The reaction O-H* + Hf(NMe2)4 → O-Hf(NMe2)3* + HNMe2 (Hf(NMe2)4 = tetrakis(dimethylamido)hafnium) at a full inhibitor layer of butyl(dimethylamino)dimethylsilane (bound by SiMe2(nBu)(NMe2) + H* → SiC6H15* + C2H7N; 2.5 per nm²) on a-HfO2 (6.7 OH/nm²) (1.19 nm² slab cell, gas phase at 10 Pa) was studied in transition-state theory on HSE06-D3(BJ)//r²SCAN+rVV10 (remark: not checked against measurements; a surface atom is drawn up, over an unknown barrier; an unconfirmed saddle; one patch of a glass that a learned potential made; with estimated vibrations), where its log10 of the forward rate constant from the adsorbed state (s⁻¹) at 250 °C equals -18.6.
Within transition-state theory on HSE06-D3(BJ)//r²SCAN+rVV10, the reaction O-H* + Ru(PhEt)(Et-chd) → O-Ru(Et-chd)(PhEt·H)* (Ru(PhEt)(Et-chd) = (1-ethyl-1,4-cyclohexadiene)(ethylbenzene)ruthenium) on α-cristobalite SiO2(101) with 4.9 single silanols per nm² (1.63 nm² cell, gas at 10 Pa) (remark: r2SCAN+rVV10 missed its lab check on sticking probabilities; a lower path may exist; with estimated vibrations) is found to have a log10 of the forward rate constant from the adsorbed state (s⁻¹) at 250 °C of -6.7.
The reaction N-H* + CCTBA → N-Co2(CO)6(C6H10·H)* (with further changes of bonds; CCTBA = dicobalt hexacarbonyl tert-butylacetylene) on amorphous Si3N4 with 4.3 NH2 and 4.3 NH per nm² (1.16 nm² cell, gas at 10 Pa) was studied in transition-state theory on ωB97M-V//r²SCAN+rVV10 (remark: r2SCAN+rVV10 missed its lab check on sticking probabilities; a higher saddle may lie on the way; a lower path may exist; a lower, reacted state exists; its edge-sharing tetrahedra may be unusually reactive; its electronic state is in doubt; one patch of a glass that a learned potential made; the slab has a lower form; with estimated vibrations), where its log10 of the forward rate constant from the adsorbed state (s⁻¹) at 250 °C equals -6.8.
Within transition-state theory on optB88-vdW//r²SCAN+rVV10, the reaction O-H* + MoO2Cl2 → O-MoOCl2(OH)* on hydroxylated rutile-type SnO2(110) with 4.7 μ1-OH and 4.7 μ2-OH per nm² (1.29 nm² slab cell, gas phase at 10 Pa) (remark: r2SCAN+rVV10 missed its lab check on sticking probabilities; a lower path may exist; other bonds change too; sensitive to the slab's thickness; with estimated vibrations) is found to have a log10 of the forward rate constant from the adsorbed state (s⁻¹) at 250 °C of 8.5.
The reaction [C6H5N]H* + Hf(NMe2)4 → [C6H5N]Hf(NMe2)3* + HNMe2 (Hf(NMe2)4 = tetrakis(dimethylamido)hafnium) at a full inhibitor layer of aniline (bound by aniline → C6H6N* + ½ H2; 3.7 per nm²), less one molecule per cell, on bare Cu(110) (1.08 nm² cell, gas at 10 Pa) was studied in transition-state theory on rev-vdW-DF2//r²SCAN+rVV10 (remark: not checked against measurements; with estimated vibrations), where its log10 of the forward rate constant from the adsorbed state (s⁻¹) at 250 °C equals 5.3.
Within transition-state theory on ωB97M-V//r²SCAN+rVV10, the reaction Ru(EtCp)* + H2 → RuH* + EtCpH on hydroxylated monoclinic ZrO2(-111), with 4.5 bridging OH per nm², carrying the product of O-H* + Ru(EtCp)(dmpd) → O-Ru(EtCp)* + Hdmpd (1.33 nm² slab cell, gas phase at 10 Pa) (remark: not checked against measurements; a barrierless path may exist; from a constrained structure, not a true saddle; includes a rearrangement of the surface; with estimated vibrations) is found to have a log10 of the forward rate constant from the adsorbed state (s⁻¹) at 250 °C of 9.6.
The reaction Ru(tmm)(CO)3 → C7H5O3Ru* + H* (by C-H scission; Ru(tmm)(CO)3 = tricarbonyl(trimethylenemethane)ruthenium) at a full inhibitor layer of acetylacetone (enol) (bound by Hacac → C5H7O2* + ½ H2; 2.7 per nm²) on bare Co(0001) (1.47 nm² cell, gas at 10 Pa) was studied in transition-state theory on optB88-vdW//r²SCAN+rVV10 (remark: not checked against measurements; an unconfirmed saddle; the inhibitors move aside, over an unknown barrier; the top may be a constrained point on the way into the layer; with estimated vibrations), where its log10 of the forward rate constant from the adsorbed state (s⁻¹) at 250 °C equals -5.4 and its decadic logarithm of the reverse reaction rate constant, k in s⁻¹, at 250 °C equals 6.7.
The reaction MoO2Cl2 → MoO2Cl* + Cl* at a full inhibitor layer of butanethiol (bound by BuSH → C4H9S* + ½ H2; 5.4 per nm²) on clean Pt(111) surface (1.67 nm² slab cell, gas phase at 10 Pa) was studied in transition-state theory on optB88-vdW//r²SCAN+rVV10 (remark: not checked against measurements; from a constrained structure, not a true saddle; the top may be a constrained point on the way into the layer; the top of the way in, as none of the reaction's own was located; with estimated vibrations), where its log10 of the forward rate constant from the adsorbed state (s⁻¹) at 400 °C equals -0.4.
Within transition-state theory on optB88-vdW//r²SCAN+rVV10, the reaction HfCp(NMe2)3 → Hf(C5H5)(NMe2)2* + NMe2* (HfCp(NMe2)3 = (cyclopentadienyl)tris(dimethylamido)hafnium) at a full inhibitor layer of octylphosphonic acid (bound by OctPO3H2 → PC8H18O3* + ½ H2; 5.7 per nm²) on clean Ru(0001) surface (1.57 nm² slab cell, gas phase at 10 Pa) (remark: not checked against measurements; a surface atom is drawn up, over an unknown barrier; from a constrained structure, not a true saddle; with estimated vibrations) is found to have a log10 of the forward rate constant from the adsorbed state (s⁻¹) at 250 °C of -87.7.
The reaction O-H* + MoO2Cl2 → O-MoOCl2(OH)* on Si0.5Ge0.5(100) whose mixed Si-Ge dimers bear OH on Si and H on Ge, on alternating sides of the row (1.22 nm² slab cell, gas phase at 10 Pa) was studied in transition-state theory on optB88-vdW//r²SCAN+rVV10 (remark: r2SCAN+rVV10 missed its lab check on sticking probabilities; a lower, reacted state exists; one random arrangement of the alloy; with estimated vibrations), where its log10 of the forward rate constant from the adsorbed state (s⁻¹) at 250 °C equals 5.7.
The reaction Ru(PhEt)* + H2 → RuH(PhEt)* + H* (with that H on an atom that held the fragment) on amorphous MoO3 with 4.1 OH per nm² (a model of molybdenum's native oxide), carrying the product of Ru(PhEt)(Et-chd) → Ru(PhEt)* + Et-chd (1.46 nm² slab cell, gas phase at 10 Pa) was studied in transition-state theory on rev-vdW-DF2//r²SCAN+rVV10 (remark: not checked against measurements; a lower path may exist; a structure isn't fully relaxed; from a constrained structure, not a true saddle; includes a rearrangement of the surface; its electronic state is in doubt; one patch of a glass that a learned potential made; the precursor's own reaction is doubtful; with estimated vibrations), where its log10 of the forward rate constant from the adsorbed state (s⁻¹) at 250 °C equals 5.4.
The reaction SiH3(NSi2H6) → SiH3* + NSi2H6* at a full inhibitor layer of aniline (bound by aniline → C6H6N* + ½ H2; 2.7 per nm²) on clean W(110) surface (1.48 nm² slab cell, gas phase at 10 Pa) was studied in transition-state theory on optB88-vdW//r²SCAN+rVV10 (remark: not checked against measurements; an unconfirmed saddle; other bonds change too; the true top may be higher; with estimated vibrations), where its log10 of the forward rate constant from the adsorbed state (s⁻¹) at 250 °C equals 6.2, its decadic logarithm of the reverse reaction rate constant, k in s⁻¹, at 250 °C equals 9.5 and its base-10 logarithm of the per-site forward rate in s⁻¹ at 250 °C, assuming no reverse reaction equals 1.0.
The reaction [O]* + Ru(tmm)(CO)3 → [O]Ru(tmm)(CO)2* + CO (Ru(tmm)(CO)3 = tricarbonyl(trimethylenemethane)ruthenium) at a full inhibitor layer of acetic acid (bound by AcOH → C2H3O* + O* + ½ H2; 3.9 per nm²), less one molecule per cell, on bare Mo(110) (1.54 nm² cell, gas at 10 Pa) was studied in transition-state theory on optB88-vdW//r²SCAN+rVV10 (remark: not checked against measurements; from a constrained structure, not a true saddle; the top may be a constrained point on the way into the layer; with estimated vibrations), where its log10 of the forward rate constant from the adsorbed state (s⁻¹) at 250 °C equals 9.0, its decadic logarithm of the reverse reaction rate constant, k in s⁻¹, at 250 °C equals 4.7 and its base-10 logarithm of the per-site forward rate in s⁻¹ at 250 °C, assuming no reverse reaction equals -0.2.
The reaction Ru(PhEt)(Et-chd) → C16H21Ru* + H* (by C-H scission; Ru(PhEt)(Et-chd) = (1-ethyl-1,4-cyclohexadiene)(ethylbenzene)ruthenium) on amorphous WO3 surface bearing 4.1 OH groups per square nanometer, a model of the native oxide on W metal (1.46 nm² slab cell, gas phase at 10 Pa) was studied in transition-state theory on optB88-vdW//r²SCAN+rVV10 (remark: r2SCAN+rVV10 missed its lab check on sticking probabilities; a lower path may exist; an electron probably moves on adsorption; crowded by its periodic images; one patch of a glass that a learned potential made; the adsorbed molecule is an ion; the path was followed in a higher electronic state; with estimated vibrations), where its log10 of the forward rate constant from the adsorbed state (s⁻¹) at 250 °C equals -1.1.
The reaction O-H* + SiHCl3 → O-SiCl3* + H2 on a-Al2O3 (7.2 OH/nm²) (1.11 nm² slab cell, gas phase at 10 Pa) was studied in transition-state theory on ωB97M-V//r²SCAN+rVV10 (remark: r2SCAN+rVV10 missed its lab check on sticking probabilities; a higher saddle may lie on the way; includes a surface proton's move; one patch of a glass that a learned potential made; other bonds change too; the slab has a lower form), where its log10 of the forward rate constant from the adsorbed state (s⁻¹) at 250 °C equals 4.6.
The reaction BuSH → SBu* + H* (by S-H scission, with the H going to the surface's N; BuSH = butanethiol) on clean distorted cubic-phase TaN(100) (1.54 nm² slab cell, gas phase at 10 Pa) was studied in transition-state theory on optB88-vdW//r²SCAN+rVV10 (remark: r2SCAN+rVV10 missed its lab check on sticking probabilities; a structure isn't fully relaxed; its electronic state is in doubt; the ideal slab's distortion is peculiar to this cell; with estimated vibrations), where its log10 of the forward rate constant from the adsorbed state (s⁻¹) at 250 °C equals 9.3.
The reaction Ru(tmm)(CO)3 → Ru(tmm)(CO)2* + CO (Ru(tmm)(CO)3 = tricarbonyl(trimethylenemethane)ruthenium) at a full inhibitor layer of butylphosphonic acid (bound by BuPO3H2 + OH* → PC4H10O3* + H2O; 4.7 per nm²) on amorphous Ta2O5 with 4.7 OH per nm² (1.27 nm² cell, gas at 10 Pa) was studied in transition-state theory on optB88-vdW//r²SCAN+rVV10 (remark: not checked against measurements; a structure isn't fully relaxed; from a constrained structure, not a true saddle; one patch of a glass that a learned potential made; other bonds change too; the inhibitors move aside, over an unknown barrier; the slab has a lower form; with estimated vibrations), where its log10 of the forward rate constant from the adsorbed state (s⁻¹) at 250 °C equals -81.4.
Within transition-state theory on optB88-vdW//r²SCAN+rVV10, the reaction Ru(tmm)(CO)3 → Ru(tmm)(CO)2* + CO* (Ru(tmm)(CO)3 = tricarbonyl(trimethylenemethane)ruthenium) at a full inhibitor layer of diethyl sulfide (bound by Et2S → C2H5S* + C2H5*; 2.2 per nm²) on pristine TiN(100) (1.78 nm² slab cell, gas phase at 10 Pa) (remark: not checked against measurements; a higher saddle may lie on the way; an unconfirmed saddle; other bonds change too; with estimated vibrations) is found to have a log10 of the forward rate constant from the adsorbed state (s⁻¹) at 250 °C of -6.4.
Within transition-state theory on rev-vdW-DF2//r²SCAN+rVV10, the reaction Ru(EtCp)2 → C14H17Ru* + H* (by C-H scission; Ru(EtCp)2 = bis(ethylcyclopentadienyl)ruthenium) at a full inhibitor layer of aniline (bound by aniline → C6H6N* + H*; 2.7 per nm²), less one molecule per cell, on clean NiSi(010) (Pnma setting, b the shortest axis) (1.13 nm² slab cell, gas phase at 10 Pa) (remark: not checked against measurements; crowded by its periodic images; the slab has a lower form; with estimated vibrations) is found to have a log10 of the forward rate constant from the adsorbed state (s⁻¹) at 250 °C of 1.7.
The reaction Hf(OiPr)4 → HfC12H28O4(H)* (in which the surface's Si-H bond parts, with what it took from the surface in brackets; Hf(OiPr)4 = tetraisopropoxohafnium) on Si(100) (2×1) reconstructed surface with every dimer atom capped by one H (2.36 nm² slab cell, gas phase at 10 Pa) was studied in transition-state theory on ωB97M-V//r²SCAN+rVV10 (remark: r2SCAN+rVV10 missed its lab check on sticking probabilities; with estimated vibrations), where its log10 of the forward rate constant from the adsorbed state (s⁻¹) at 250 °C equals 2.3.
The reaction O-H* + Ru(chd)(CO)3 → O-Ru(CO)3(chd·H)* (Ru(chd)(CO)3 = tricarbonyl(1,3-cyclohexadiene)ruthenium) on disordered RuO2 layer on Ru(0001), with 3.8 OH per nm² (a model of ruthenium's native oxide) (1.57 nm² cell, gas at 10 Pa) was studied in transition-state theory on rev-vdW-DF2//r²SCAN+rVV10 (remark: this method missed its lab check on sticking probabilities; a lower, reacted state exists; its electronic state is in doubt; one patch of a glass that a learned potential made; other bonds change too; with estimated vibrations), where its log10 of the forward rate constant from the adsorbed state (s⁻¹) at 250 °C equals 0.5.
Within transition-state theory on rev-vdW-DF2//r²SCAN+rVV10, the reaction O-[C6H11]* + MoCl5 → O-MoCl4* + [C6H11]Cl* at a full inhibitor layer of 3-hexyne (bound by hexyne + H* → C6H11*; 2.8 per nm²), less one molecule per cell, on OH-covered wurtzite CoO(0001) (5.7 bridging OH/nm²) as a model for the native oxide on Co (1.40 nm² slab cell, gas phase at 10 Pa) (remark: not checked against measurements; an unconfirmed saddle; its electronic state is in doubt; this method nearly closes the oxide's gap; with estimated vibrations) is found to have a log10 of the forward rate constant from the adsorbed state (s⁻¹) at 400 °C of -3.9.
Within transition-state theory on rev-vdW-DF2//r²SCAN+rVV10, the reaction O-H* + MoOCl4 → O-MoCl4(OH)* on a-Si2N2O surface with 1.7 NH2 nm⁻², 3.4 OH nm⁻² and 3.4 NH nm⁻² (1.18 nm² slab cell, gas phase at 10 Pa) (remark: this method missed its lab check on sticking probabilities; a lower path may exist; its edge-sharing tetrahedra may be unusually reactive; one patch of a glass that a learned potential made; the slab has a lower form; with estimated vibrations) is found to have a log10 of the forward rate constant from the adsorbed state (s⁻¹) at 250 °C of 2.7.
The reaction MoCl5 → MoCl4* + Cl* at a full inhibitor layer of butanethiol (bound by BuSH → C4H9S* + ½ H2; 6.5 per nm²) on pristine NiAl(110) (0.92 nm² slab cell, gas phase at 10 Pa) was studied in transition-state theory on optB88-vdW//r²SCAN+rVV10 (remark: not checked against measurements; a higher saddle may lie on the way; a surface atom is drawn up, over an unknown barrier; an unconfirmed saddle; the adsorbed precursor is ionized, so this holds only at about one per cell; the inhibitors move aside, over an unknown barrier; with estimated vibrations), where its log10 of the forward rate constant from the adsorbed state (s⁻¹) at 400 °C equals -0.1.